Within r2SCAN+rVV10, the reaction Hf(NMe2)4 → C8H23HfN4* + H* (by C-H scission; Hf(NMe2)4 = tetrakis(dimethylamido)hafnium) at a full inhibitor layer of 3-hexyne (bound by hexyne → C6H9* + ½ H2; 3.2 per nm²), less one molecule per cell, on bare (0001) face of ruthenium (1.57 nm² supercell) is found to have a Bader charge of the reacting Ru atom at the transition state of 0.08 e, a Bader charge of the reacting C atom at the transition state of 0.34 e and a Bader charge of the reacting H atom at the transition state of -0.12 e.